Computed values

La3PtO7 in Cmcm by DFT (r2SCAN) → ΔHf -2.75 eV atom⁻¹
PuIBrCl in Imm2 by r2SCAN+rVV10 → ΔHf -1.89 eV atom⁻¹
BaMgS2 in Pnma, #62 by r2SCAN+rVV10 → ΔHf -2.05 eV atom⁻¹
Ti3In2Ga in Cmmm, #65 by DFT (r2SCAN) → ΔHf -0.32 eV atom⁻¹
Na2Ti2As2O in I4/mmm, #139 by DFT (r2SCAN) → ΔHf -1.44 eV atom⁻¹
LiHgAs in Fddd, #70 by DFT (r2SCAN) → ΔHf -0.39 eV atom⁻¹
Hg6As2BrCl2 in P-1, #2 by r2SCAN+rVV10 → ΔHf -0.28 eV atom⁻¹
KVO2(SO4) in P212121 by DFT (r2SCAN) → ΔHf -2.08 eV atom⁻¹